DFT results

Task: estimate the LAK on r2SCAN geometries result for an O atom (bonded to 2 In and 1 Zn at 1.95 to 2.13 Å) in a-InGaZnO4 at a low density of 5.24 g/cm³ (defect-free, melt-quenched sample 8) (remark: such values missed their lab check; a learned potential made the glass).
Answer: electric quadrupole coupling constant C_Q of the O-17 nucleus 4.54 MHz